Simulation summary

* α-cristobalite SiO2(101) with 4.9 single silanols per nm², loss peak (mostly the O-H stretch of weakly hydrogen-bonded OH bonded to Si) in the infrared difference spectrum (after less before, reacting groups only, field normal to the surface, 20 cm-1 line width) of the step O-SiMe3* + AlMe2(OiPr) → O-AlMe(OiPr)* + SiMe4 (earlier: SiMe3(NMe2) binds at O-H and loses NMe2 as HNMe2), 1.6 nm² cell: r²SCAN+rVV10 (remark: such values missed their lab check in r2SCAN+rVV10; the product may have lower forms) harmonic wavenumber 3695 cm-1